Computed values

| crystal | space group | theory | result |
|---|---|---|---|
| triclinic C16H11OCl | P1 | r2SCAN+rVV10 shifted to the HSE06 gap | refractive index at 589 nm in a direction 28° from the a axis 1.58; refractive index at 589 nm in a direction 33° from the b axis 2.03; n (λ = 589 nm, E at 34° to c) 2.54 |
| PuHCl4 | P-1 | r2SCAN+rVV10 shifted to the HSE06 gap | refractive index at 589 nm in a direction 50° from the a axis 1.77; refractive index at 589 nm in a direction 54° from the b axis 1.79; refractive index at 589 nm in a direction 45° from the b axis 1.84 |
| orthorhombic MnNaPaS4 | Imma | r2SCAN shifted to the HSE06 gap | index of refraction along a at a wavelength of 589 nm 2.49; refractive index along the b axis at 589 nm 2.75; refractive index along the c axis at 589 nm 2.70 |
| trigonal Co2F9K3Tl | P-3m1 | r2SCAN+U shifted to the HSE06 gap | ordinary refractive index at 589 nm 1.79; refractive index along the c axis at 589 nm 1.72 |
| monoclinic Ba3MoO6 | P21/c | r2SCAN shifted to the HSE06 gap | n (λ = 589 nm, E at 51° to c) 2.19; refractive index along the b axis at 589 nm 2.20; refractive index at 589 nm in a direction 16° from the a axis 2.21 |
| rhombohedral dichromium trisulfide (Cr2S3) | R-3c | r2SCAN shifted to the HSE06 gap | ordinary refractive index at 589 nm 4.16; refractive index along the c axis at 589 nm 4.72 |
| monoclinic Cl7CsPb3 | C2/m | r2SCAN shifted to the HSE06 gap+SOC | refractive index at 589 nm in a direction 37° from the a axis 2.13; n (λ = 589 nm, E at 51° to c) 2.15; refractive index along the b axis at 589 nm 2.26 |
| triclinic C10H10Cl6N2O2U | P-1 | r2SCAN+rVV10 shifted to the HSE06 gap | refractive index at 589 nm in a direction 27° from the a axis 1.61; refractive index at 589 nm in a direction 50° from the b axis 1.79; refractive index at 589 nm in a direction 42° from the b axis 1.89 |